Computed values

Formula  Case  Method  Remark  Result
second transition state in the aqueous cleavage of the Si-N bond of Si(NH2)2-NH in the ring Si(NH2)2NH(SiH2NH) (a cluster model of silicon nitride) by acid hydrolysis with H3O⁺  3 further explicit waters, etchant at 1 mol/L, associative path; at this point: H transfer  B3LYP-D4/C-PCM  -  length of the Si–N bond to the leaving group 1.852 angstrom; imag. freq. (abs. value) 516 cm⁻¹
gaseous LaS  name: lanthanum monosulfide  binary-encounter-Bethe (BEB) theory on Hartree-Fock orbitals with an ωB97M-V threshold  not checked against measurements; Hartree-Fock's electronic state may differ from DFT's  electron-impact total ionization cross section (TICS) at 8 eV 1.54 Å²; electron-impact total ionization cross section (TICS) at 10 eV 3.37 Å²; electron-impact total ionization cross section (TICS) at 12 eV 5.44 Å²; electron-impact total ionization cross section (TICS) at 15 eV 7.75 Å²; electron-impact total ionization cross section (TICS) at 20 eV 10.0 Å²; electron-impact total ionization cross section (TICS) at 30 eV 12.0 Å²
the gas-phase ion-pair formation e⁻ + TaCl(NMe2) → TaCl⁺ + NMe2⁻ + e⁻  -  CCSD(T)//ωB97X-D3(BJ)  not checked against measurements; a ground state's spin is unsure  thermochemical threshold E_th(0 K) 11.33 eV
dissociation of adsorbed NH3 into adsorbed NH2 and H on Ir(111) at an EtCp precoverage of 1.2 nm⁻²  1.61 nm² cell  rev-vdW-DF2  this method missed its lab check on clean surfaces' barriers; any barrier to entering the layer is left out  transition-state energy relative to the gas-phase reactant 0.16 eV
non-crystalline Ga-Zn oxide of metal composition Ga:Zn = 1:1  O atom (bonded to 1 Ga and 3 Zn; 3.01 Å from the defect) at interstitial H (charge -1; as H on metal; nearest metals Ga at 1.6 Å, Zn at 2.4 Å, Ga at 3.0 Å, Ga at 3.2 Å and Zn at 3.3 Å)  HSE06 on r²SCAN geometries  such values missed their lab check; a learned potential made the glass; usually not the lowest form at this charge  oxygen-17 quadrupolar coupling C_Q 3.24 MHz
gaseous Mo(iPr)F5  name: pentafluoro(isopropyl)molybdenum  binary-encounter-Bethe (BEB) theory on Hartree-Fock orbitals with an ωB97M-V threshold  not checked against measurements; Hartree-Fock's electronic state may differ from DFT's  Maxwellian-averaged ionization rate coefficient at an electron temperature of 2 eV 7.9e-17 m³/s; Maxwellian-averaged ionization rate coefficient at an electron temperature of 3 eV 9.1e-16 m³/s; Maxwellian-averaged ionization rate coefficient at an electron temperature of 5 eV 8.8e-15 m³/s; Maxwellian-averaged ionization rate coefficient at an electron temperature of 10 eV 6.6e-14 m³/s
bare Ru(0001)  inhibitor layer of pivalic acid (bound by tBuCOOH → C5H9O2* + ½ H2), 1.57 nm² cell  optB88-vdW//r²SCAN+rVV10  r2SCAN+rVV10 missed its lab check on layers' densities and losses  reaction energy per added molecule from 0 to 0.6 per nm² -1.61 eV; reaction energy per added molecule from 0.6 to 1.3 per nm² -1.67 eV; reaction energy per added molecule from 1.3 to 1.9 per nm² -1.68 eV; reaction energy per added molecule from 1.9 to 2.5 per nm² -1.70 eV; reaction energy per added molecule from 2.5 to 3.2 per nm² -1.57 eV; reaction energy per added molecule from 3.2 to 3.8 per nm² -0.77 eV
amorphous Al2O3 with 7.2 OH per nm²  reaction MoCl5 → MoCl4* + Cl* at a full inhibitor layer of 1,2,4-triazole (bound by triazole + OH* → C2H2N3* + H2O; 2.7 per nm²), 1.11 nm² cell  optB88-vdW//r²SCAN+rVV10  not checked against measurements; from a constrained structure, not a true saddle; one patch of a glass that a learned potential made; the slab has a lower form; the top may be a constrained point on the way into the layer  ΔE_TS (vs. separated reactants) -0.83 eV; surface reaction barrier starting from the adsorbed state 0.92 eV; transition-state energy difference between the inhibited and uninhibited surfaces (inhibited − uninhibited, each at its best site) 0.75 eV